Calculated properties

crystal & case & theory & remark & ¹⁷O quadrupole coupling constant (C_Q) [MHz] \\
\hline
non-crystalline InGaZnO4 & O atom (bonded to 2 In and 1 Ga; 2.95 Å from the defect) at an O vacancy (charge 0; the missing O was bonded to 1 In and 3 Zn; nearest metals In at 1.6 Å, Zn at 1.8 Å, Zn at 2.2 Å, Zn at 2.6 Å and In at 3.2 Å) & LAK on r2SCAN geometries & such values missed their lab check; a learned potential made the glass & -3.23 \\